Computed values

| crystal | space group | system | theory | remark | result |
|---|---|---|---|---|---|
| MgCdSn2O6 | R3 | Nb substituting for Sn (site 1 of 2), 1 in 8 | r2SCAN+D3(BJ) | - | computed widest band gap in the vicinity of the Fermi level 2.548 eV; computed gap between the highest occupied and lowest unoccupied levels 0.000 eV |
| cubic Ge1 Pb1 | No. 216 | (110)-oriented surface, slab thickness = 13.7 Å | GGA-PBE | doubtful | electronic density of states near the Fermi level (within about 0.2 eV) 0.230 states/eV per atom |
| trigonal C3 Nb1 Ta1 Ti1 | No. 156 | - | GGA-PBE | - | electronic density of states near the Fermi level (within about 0.4 eV) 0.329 states/eV per atom |
| monoclinic Co2 Ni1 Ru1 Si8 | No. 8 | - | GGA-PBEsol | - | average bond length from Co to its 8 closest atoms 2.305 Å |
| tetragonal Ag2 Al1 Ga1 Te4 | No. 82 | - | GGA-PBE | - | cell volume per atom 31.5 Å³/atom |
| monoclinic O5 Ta1 V1 | No. 11 | (010)-oriented surface, slab thickness = 9.3 Å | GGA-PBEsol | - | specific surface energy 0.73 J m-2 |
| tetragonal Al2 Co1 Ru1 | No. 123 | (110)-oriented surface, slab thickness = 8.2 Å | GGA-PBEsol | - | work function 4.87 eV |
| rhombohedral Ge1 Hf1 O6 Zn2 | No. 146 | - | GGA-PBEsol | - | mean clamped-ion dielectric constant 4.681; n_∞ (orientational average) 2.164; optical anisotropy Δn (n_e − n_o) -0.032 |